| crystal | space group | theory | atomic volume [A^3/atom] |
|---|---|---|---|
| barium terbium manganese oxide (BaTbMn2O5) | P4/nmm | PBE+U | 13.6 |